Compound  Space group  System  Functional  Remark  Result
trigonal AgBr₆KNp  P-31c  237Np Mössbauer spectrum  DFT-r2SCAN  -  δIS (Np, rel. to NpAl₂) -2 mm/s
SnP3  R-3m  -  DFT-r2SCAN  -  spectral extent of optical hyperbolicity 0.29 eV; average interband ε₂ between 800 and 2500 nm 13
tetragonal Ge₂Rh₂Y  I4/mmm  -  DFT-r2SCAN  -  Y 4d PDOS per atom integrated over occupied states 2.0; DOS-weighted average of E − EF over occupied Y 4d states -2.85 eV; Rh 4d PDOS per atom integrated over occupied states 8.4; DOS-weighted average of E − EF over occupied Rh 4d states -3.17 eV; Ge 4s PDOS per atom integrated over occupied states 1.3; DOS-weighted average of E − EF over occupied Ge 4s states -9.74 eV
monoclinic BaInZn  C2/m  -  DFT-r2SCAN  metallic, and in good metals electrons carry most of the heat  electronic thermal conductivity at 300 K from the Wiedemann–Franz law (PBEsol) 8.3 W m-1 K-1; B/G ratio 1.81; longitudinal elastic wave velocity (vl) 2.60 km/s; sound velocity vT (shear mode) 1.47 km/s; Debye sound velocity vD 1.63 km/s; Debye temperature (ΘD) 157 K; κph,min 0.32 W m-1 K-1
monoclinic Co₃Mn₃O₁₆Sn₂  Cm  -  r2SCAN+U  -  elastic stiffness constant C46 0.8 GPa
monoclinic K₂Li₂O₄Th  C2/m  -  DFT-HSE06  -  theoretical smallest direct band-gap energy Eg,dir 5.26 eV; theoretical electronic band gap Eg with SOC included 4.84 eV; theoretical minimum vertical band gap in the presence of SOC 5.15 eV
tetragonal Hf₂NSn₂Y₂  I4/mmm  -  DFT-r2SCAN  -  elastic stiffness constant C11 193 GPa; elastic stiffness constant C12 83.4 GPa; elastic stiffness constant C13 55.7 GPa; elastic stiffness constant C33 169 GPa; elastic stiffness constant C44 38.4 GPa; elastic stiffness constant C66 79.2 GPa
orthorhombic CuIr₂Mg₅  Pbam  -  DFT-r2SCAN  -  mean Bader basin volume V_Bader of Mg 5.8 Å^3; mean Bader basin volume V_Bader of Ir 37.2 Å^3; mean Bader basin volume V_Bader of Cu 24.4 Å^3
monoclinic AuBiO₆Sr₂  C2/m  -  DFT-r2SCAN  -  electron effective mass along a direction 11° from [100] 1.4 m_e; electron effective mass along b 1.9 m_e; electron mass 11° off the ab-plane normal 2.6 m_e
cubic BNi₆Zn₂  Fm-3m  -  DFT-r2SCAN  -  PDOS(EF) of nickel 3d orbitals per eV per atom of Ni 1.13; PDOS(EF) of zinc 3d orbitals per eV per atom of Zn 0.017; PDOS(EF) of boron 2p orbitals per eV per atom of B 0.13
monoclinic Al₂NbV₂  C2/m  -  DFT-r2SCAN  -  CIELAB lightness 78; a* coordinate in CIELAB color space 2; CIELAB yellow-blue coordinate b* 0.00; C* (CIELAB color) 2
triclinic O₇PtRb₄Si₂  P-1  -  r2SCAN+SOC  -  valence-band spin splitting 0.00 meV; linear-in-k valence-band spin-splitting parameter 0.00 eV Å; conduction-band spin splitting Δc 0.00 meV; spin-splitting coefficient α for conduction electrons 0.00 eV Å